Computed values

At the r2SCAN level, W2N3 [P31] shows an avg. Bader vol. (W) of 10.4 Å^3 and an avg. Bader vol. (N) of 11.2 Å^3.
At the r²SCAN+rVV10 level, NiMnFeS3 [P21/m] shows an avg. Bader vol. (Ni) of 11.1 Å^3, an avg. Bader vol. (Mn) of 10.4 Å^3, an avg. Bader vol. (Fe) of 11.2 Å^3 and an avg. Bader vol. (S) of 23.7 Å^3.
At the r2SCAN level, monoclinic Na8P2S [C2/m] shows an avg. Bader vol. (Na) of 11.0 Å^3, an avg. Bader vol. (P) of 56.0 Å^3 and an avg. Bader vol. (S) of 48.9 Å^3.
At the r2SCAN level, monoclinic La2PdAu2 [C2/m] shows an avg. Bader vol. (La) of 22.7 Å^3, an avg. Bader vol. (Pd) of 22.7 Å^3 and an avg. Bader vol. (Au) of 28.9 Å^3.
At the r2SCAN level, trigonal CsRhCdH6 [P312] shows an avg. Bader vol. (Cs) of 40.1 Å^3, an avg. Bader vol. (Rh) of 18.1 Å^3, an avg. Bader vol. (Cd) of 19.7 Å^3 and an avg. Bader vol. (H) of 8.8 Å^3.
At the r2SCAN level, La4RuPd [C2/c] shows an avg. Bader vol. (La) of 30.7 Å^3, an avg. Bader vol. (Ru) of 32.9 Å^3 and an avg. Bader vol. (Pd) of 34.3 Å^3.
At the r2SCAN level, AgPdSe2 [R3m] shows an avg. Bader vol. (Ag) of 23.1 Å^3, an avg. Bader vol. (Pd) of 16.1 Å^3 and an avg. Bader vol. (Se) of 23.6 Å^3.
According to r2SCAN, tetragonal arsenic(V) oxide has an avg. Bader vol. (As) of 6.5 Å^3 and an avg. Bader vol. (O) of 13.9 Å^3.
At the r²SCAN+U level, CuMg14NiO16 [Pmmm] shows an avg. Bader vol. (Cu) of 8.7 Å^3, an avg. Bader vol. (Mg) of 4.5 Å^3, an avg. Bader vol. (Ni) of 8.5 Å^3 and an avg. Bader vol. (O) of 13.6 Å^3.
According to r2SCAN, tetragonal Ti2ZnIn [I4/mmm] has an avg. Bader vol. (Ti) of 13.2 Å^3, an avg. Bader vol. (Zn) of 19.0 Å^3 and an avg. Bader vol. (In) of 23.9 Å^3.
According to r2SCAN, tetragonal ZrPt6Ga [P4/mmm] has an avg. Bader vol. (Zr) of 11.2 Å^3, an avg. Bader vol. (Pt) of 17.2 Å^3 and an avg. Bader vol. (Ga) of 10.7 Å^3.
At the r²SCAN+U level, trigonal Rb3Cu2NiCl9 [P-3m1] shows an avg. Bader vol. (Rb) of 25.4 Å^3, an avg. Bader vol. (Cu) of 10.7 Å^3, an avg. Bader vol. (Ni) of 10.2 Å^3 and an avg. Bader vol. (Cl) of 26.4 Å^3.
According to r2SCAN, monoclinic Ba3RuO6 [P21/c] has an avg. Bader vol. (Ba) of 23.7 Å^3, an avg. Bader vol. (Ru) of 9.3 Å^3 and an avg. Bader vol. (O) of 14.4 Å^3.
According to r2SCAN, cubic Fe2NbSn [Fm-3m] has an avg. Bader vol. (Fe) of 13.3 Å^3, an avg. Bader vol. (Nb) of 14.7 Å^3 and an avg. Bader vol. (Sn) of 18.2 Å^3.
According to r2SCAN, hexagonal Zr6RuSe2 [P-62m] has an avg. Bader vol. (Zr) of 17.5 Å^3, an avg. Bader vol. (Ru) of 25.2 Å^3 and an avg. Bader vol. (Se) of 24.4 Å^3.
According to r2SCAN, LuPtGe [Pnma] has an avg. Bader vol. (Lu) of 14.1 Å^3, an avg. Bader vol. (Pt) of 24.3 Å^3 and an avg. Bader vol. (Ge) of 17.1 Å^3.
At the r2SCAN level, rhombohedral Li2TlIO6 [R3] shows an avg. Bader vol. (Li) of 3.0 Å^3, an avg. Bader vol. (Tl) of 15.4 Å^3, an avg. Bader vol. (I) of 8.6 Å^3 and an avg. Bader vol. (O) of 13.5 Å^3.
According to r2SCAN, tetragonal Ca2Ir4SnGe3 [P-4m2] has an avg. Bader vol. (Ca) of 13.2 Å^3, an avg. Bader vol. (Ir) of 24.0 Å^3, an avg. Bader vol. (Sn) of 17.8 Å^3 and an avg. Bader vol. (Ge) of 15.7 Å^3.
At the r2SCAN level, tetragonal PtCu6Au [P4/mmm] shows an avg. Bader vol. (Pt) of 17.8 Å^3, an avg. Bader vol. (Cu) of 11.0 Å^3 and an avg. Bader vol. (Au) of 17.9 Å^3.
At the r2SCAN level, Ni5Cu3 [Cmmm] shows an avg. Bader vol. (Ni) of 10.9 Å^3 and an avg. Bader vol. (Cu) of 10.7 Å^3.
At the r2SCAN level, monoclinic CuAu8Ge2 [C2/m] shows an avg. Bader vol. (Cu) of 11.7 Å^3, an avg. Bader vol. (Au) of 18.9 Å^3 and an avg. Bader vol. (Ge) of 14.7 Å^3.
At the r2SCAN level, trigonal Ca6N3HBr2 [P-3m1] shows an avg. Bader vol. (Ca) of 13.5 Å^3, an avg. Bader vol. (N) of 21.3 Å^3, an avg. Bader vol. (H) of 16.5 Å^3 and an avg. Bader vol. (Br) of 32.4 Å^3.
At the r2SCAN level, tetragonal Pt6SnBi [P4/mmm] shows an avg. Bader vol. (Pt) of 17.6 Å^3, an avg. Bader vol. (Sn) of 13.4 Å^3 and an avg. Bader vol. (Bi) of 16.9 Å^3.
According to r2SCAN, rhombohedral CaIrF6 [R-3] has an avg. Bader vol. (Ca) of 12.1 Å^3, an avg. Bader vol. (Ir) of 12.1 Å^3 and an avg. Bader vol. (F) of 15.8 Å^3.
According to r2SCAN, trigonal Co2PtSb6 [P-31m] has an avg. Bader vol. (Co) of 13.5 Å^3, an avg. Bader vol. (Pt) of 23.6 Å^3 and an avg. Bader vol. (Sb) of 24.1 Å^3.
At the r2SCAN level, rhombohedral YHf4S8 [R-3m] shows an avg. Bader vol. (Y) of 14.6 Å^3, an avg. Bader vol. (Hf) of 12.6 Å^3 and an avg. Bader vol. (S) of 27.8 Å^3.
According to r²SCAN+rVV10, rhombohedral Na4LiBr5 [R-3m] has an avg. Bader vol. (Na) of 9.3 Å^3, an avg. Bader vol. (Li) of 4.1 Å^3 and an avg. Bader vol. (Br) of 40.8 Å^3.
At the r2SCAN level, orthorhombic SrRh5Sb3 [Cmcm] shows an avg. Bader vol. (Sr) of 20.3 Å^3, an avg. Bader vol. (Rh) of 19.1 Å^3 and an avg. Bader vol. (Sb) of 21.6 Å^3.
At the r2SCAN level, Y4Rh3Zn [P4/mmm] shows an avg. Bader vol. (Y) of 15.2 Å^3, an avg. Bader vol. (Rh) of 27.0 Å^3 and an avg. Bader vol. (Zn) of 22.6 Å^3.
According to r2SCAN, Sc3Pt4Si4 [Immm] has an avg. Bader vol. (Sc) of 10.7 Å^3, an avg. Bader vol. (Pt) of 22.1 Å^3 and an avg. Bader vol. (Si) of 14.3 Å^3.
According to r2SCAN, zircon-type neodymium vanadate has an avg. Bader vol. (Nd) of 15.9 Å^3, an avg. Bader vol. (V) of 7.5 Å^3 and an avg. Bader vol. (O) of 15.9 Å^3.
According to r2SCAN, orthorhombic SrMgZnAl2 [Imm2] has an avg. Bader vol. (Sr) of 20.2 Å^3, an avg. Bader vol. (Mg) of 8.0 Å^3, an avg. Bader vol. (Zn) of 30.9 Å^3 and an avg. Bader vol. (Al) of 27.3 Å^3.